Calculated properties

Task: estimate the ωB97X-D3(BJ) result for the homogeneous gas-phase protolytic reaction between BCl<sub>3</sub> and CH<sub>3</sub>OH producing BCl<sub>2</sub>OCH<sub>3</sub> and HCl.
Answer: B-Cl distance (reacting bond in the first reactant) 1.74 Å, B-Cl Mayer bond order (reacting bond in the first reactant) 1.33, Hirshfeld charge on the B in the first reactant 0.16 e, H-O distance (reacting bond in the second reactant) 0.96 Å and H-O Mayer bond order (reacting bond in the second reactant) 0.98

Task: estimate the ωB97X-D3(BJ) result for gaseous BClBr⁻ (singlet, anion of: bromochloroboron).
Answer: B-Cl distance 1.875 Å, B-Br distance 2.131 Å and Br-B-Cl angle 103 degrees